Computed values

r²SCAN+rVV10 predicts that CsAlS₂ (C2/c) has a B_0 of 34 GPa. r²SCAN+rVV10 gives Nd₂GeBr₂ (P3̄m1) a B_0 of 28 GPa. r2SCAN meta-GGA predicts that Al₅Si (Cmmm) has a B_0 of 92 GPa. r²SCAN+U gives NaMnO2 (Pmmn) a B_0 of 104 GPa. r2SCAN meta-GGA gives Fe₂NiB (Pnma) a B_0 of 204 GPa. r²SCAN+U gives SrCu3Sn4O12 (Im-3) a B_0 of 199 GPa. r²SCAN+rVV10 gives MnSnF6 (R-3) a B_0 of 28 GPa. r2SCAN meta-GGA predicts that Sc₅ZrCo₄ (P4/mmm) has a B_0 of 86 GPa. DFT-LDA gives NiIrSi (Pnma) a B_0 of 275 GPa. r²SCAN+U gives SrCuF₄ (I4/mcm) a B_0 of 75 GPa. r2SCAN meta-GGA predicts that trigonal LaSc₃(BO₃)₄ has a B_0 of 160 GPa. r2SCAN meta-GGA gives YMgGa (P6̄2m) a B_0 of 64 GPa. r2SCAN meta-GGA gives ZnMoN₂ (P6₃mc) a B_0 of 256 GPa. r²SCAN+rVV10 gives Sr₂PdHg (P2₁/m) a B_0 of 38 GPa. r2SCAN meta-GGA gives Li₃Cu₂Zn₄ (P3̄m1) a B_0 of 73 GPa. r2SCAN meta-GGA gives kappa-phase Zr₉Mo₄Co a B_0 of 135 GPa. DFT (PBEsol) predicts that Sc4O (Cmce) has a B_0 of 77 GPa. r²SCAN+rVV10 gives Al₂SeS₂ (I4₁md) a B_0 of 34 GPa. r²SCAN+U predicts that CuVO(SeO₃)₂ (P2₁/c) has a B_0 of 31 GPa. r²SCAN+rVV10 gives Sr₂CaRh (Cmcm) a B_0 of 23 GPa. r2SCAN meta-GGA gives ErPdCu₄ (F4̄3m) a B_0 of 138 GPa. r2SCAN meta-GGA predicts that Hf3Ta2B6 (Cmmm) has a B_0 of 250 GPa. r²SCAN+rVV10 predicts that Sn₄SbTe₃ (R3̄m) has a B_0 of 49 GPa. r²SCAN+rVV10 predicts that Hf₂NbTc₃ (P4/mmm) has a B_0 of 217 GPa.